According to HSE06, YSc2N3 (100) in P4/nmm (9.8 Å film) has an E_vac − E_CBM of 2.15 eV.

According to r2SCAN, ZrTi3N4 (100) in I4/mmm (6.5 Å film) has a WF of 2.54 eV.